Computed values

| compound | symmetry | case | theory | result | measured |
|---|---|---|---|---|---|
| CsRbGe2Cl6 | Pm | - | PBEsol | cell length a 5.830 Å; b-axis lattice constant 7.016 Å; unit-cell parameter c 7.958 Å; mass density 3.066 g cm⁻³; average nearest-neighbor distance 2.543 Å; lattice parameter β (conventional cell) 106.4 deg | - |
| CoNi3Ge4 (cobalt nickel germanide) | Pm | biaxial ε∥ = -2.4%, (001) plane | PBEsol | cell length a 5.188 Å; b-axis lattice constant 3.289 Å; unit-cell parameter c 5.969 Å; mass density 8.567 g cm⁻³; average nearest-neighbor distance 2.304 Å; distance from germanium to the closest atom in its first coordination shell 2.291 Å | - |
| cementite-type nickel carbide | - | ε_[001] = +3.6%, uniaxial | r2SCAN | cell length a 4.840 Å; b-axis lattice constant 6.631 Å; unit-cell parameter c 4.591 Å; mass density 8.478 g cm⁻³; average nearest-neighbor distance 1.927 Å; distance from nickel to the closest atom in its first coordination shell 1.912 Å | unstrained Ni3C (trigonal, R-3c): density 7.957 g/cm³ |
| Ni2GaSb (nickel gallium antimonide) | Pmn21 | - | PBEsol | cell length a 3.669 Å; b-axis lattice constant 5.503 Å; unit-cell parameter c 5.839 Å; mass density 8.703 g cm⁻³; average nearest-neighbor distance 2.423 Å; distance from antimony to the closest atom in its first coordination shell 2.471 Å | - |
| HfWN2 (hafnium tungsten nitride) | P-6 | biaxial ε∥ = +2.4%, (0001) plane | PBE | cell length a 5.380 Å; unit-cell parameter c 5.791 Å; mass density 13.40 g cm⁻³; average nearest-neighbor distance 2.129 Å; distance from tungsten to the closest atom in its first coordination shell 2.047 Å; longest W–neighbour distance in the first coordination sphere 2.178 Å | - |
| fcc Ir | Fm-3m | at 5 GPa | r2SCAN | cell length a 3.836 Å; mass density 22.62 g cm⁻³; average nearest-neighbor distance 2.712 Å; distance from iridium to the closest atom in its first coordination shell 2.712 Å; longest Ir–neighbour distance in the first coordination sphere 2.712 Å; relative volume variation -1.271 % | Ir (Fm-3m) at ambient pressure: density 22.56 g/cm³ (at STP); Ir (fcc, Fm-3m) at ambient pressure: a = 3.84 Å (298 K) |
| Mo4S5SeTe2 | P3m1 | at 1 GPa | PBE+D3(BJ) | cell length a 3.237 Å; unit-cell parameter c 24.70 Å; mass density 6.505 g cm⁻³; average nearest-neighbor distance 2.464 Å; distance from selenium to the closest atom in its first coordination shell 2.524 Å; longest Se–neighbour distance in the first coordination sphere 2.524 Å | - |
| strontium hafnate | R3m | at a pressure of 5 GPa | PBEsol | cell length a 5.751 Å; unit-cell parameter c 7.059 Å; mass density 7.740 g cm⁻³; relative volume variation -2.821 % | SrHfO3 (orthorhombic perovskite, Pnma) at ambient pressure: density 7.6 g/cm³ |
| bismuth antimonide | R3m | - | LDA | cell length a 4.410 Å; unit-cell parameter c 11.27 Å; mass density 8.683 g cm⁻³; average nearest-neighbor distance 2.989 Å; minimum nearest-neighbour distance for Bi 2.989 Å | BiSb (R-3m): density 8.392 g/cm³ (284.15 K, specific gravity of Bi-Sb alloy) |
| 51R-silicon carbide | R3m | - | r2SCAN | cell length a 3.078 Å; unit-cell parameter c 128.4 Å; mass density 3.222 g cm⁻³; average nearest-neighbor distance 1.885 Å; minimum nearest-neighbour distance for Si 1.884 Å | a = 3.08, c = 129 Å (51R), density 3.218 g/cm³ (51R, 300 K) |
| Nb4TiCN4 | R3m | at 7.5 GPa | r2SCAN | cell length a 3.073 Å; unit-cell parameter c 38.04 Å; mass density 7.805 g cm⁻³; average nearest-neighbor distance 2.158 Å; distance from niobium to the closest atom in its first coordination shell 2.154 Å; longest Nb–neighbour distance in the first coordination sphere 2.240 Å | - |
| Li4Gd7Zn4Si10 | Cmmm | - | PBE+U | cell length a 6.729 Å; b-axis lattice constant 32.40 Å; unit-cell parameter c 4.302 Å | - |
| W3MoS2Se6 | P3m1 | ε_[1-100] = -1%, uniaxial | PBE+D3(BJ) | cell length a 3.224 Å; unit-cell parameter c 25.25 Å; mass density 8.607 g cm⁻³; average nearest-neighbor distance 2.485 Å; distance from tungsten to the closest atom in its first coordination shell 2.411 Å; longest W–neighbour distance in the first coordination sphere 2.538 Å | - |
| ErCo2In3 intermetallic | Cmcm | - | PBE | cell length a 9.230 Å; b-axis lattice constant 8.756 Å; unit-cell parameter c 5.698 Å | - |
| SbAsP2 | P1 | - | PBE+D3(BJ) | cell length a 3.732 Å; b-axis lattice constant 4.186 Å; unit-cell parameter c 5.766 Å; mass density 5.034 g cm⁻³; average nearest-neighbor distance 2.425 Å; distance from antimony to the closest atom in its first coordination shell 2.575 Å | - |
| RbSr3AsSe2 | P4/mmm | biaxial ε∥ = -3%, (001) plane | r2SCAN | cell length a 6.304 Å; unit-cell parameter c 6.189 Å; mass density 3.923 g cm⁻³; average nearest-neighbor distance 3.103 Å; distance from arsenic to the closest atom in its first coordination shell 3.095 Å; longest As–neighbour distance in the first coordination sphere 3.152 Å | - |